Computed values

PBEsol predicts that Cd4ZnS3Se2 (R3m, No. 160) (+1.6% biaxial strain parallel to (0001)) has an atomic volume of 25 Å3/atom.